DFT results

When CSnTi3 [Pm-3m] is calculated with LDA, the lowest Γ-point phonon frequency excluding acoustic modes (imaginary reported as negative) is 171.9 cm⁻¹. When GaInTe3 [Cmc2_1] (+4.5% [100] uniaxial strain) is calculated with HSE06+D3(BJ), the lowest Γ-point phonon frequency excluding acoustic modes (imaginary reported as negative) is 28.50 cm⁻¹.